We ran r2SCAN+rVV10 on C5H4N4O (space group P21/c, no. 14) and found that its mean Bader charge (C) is 0.41 e, its mean Bader charge (H) is 0.25 e, its mean Bader charge (O) is -0.73 e and its mean Bader charge (N) is -0.57 e.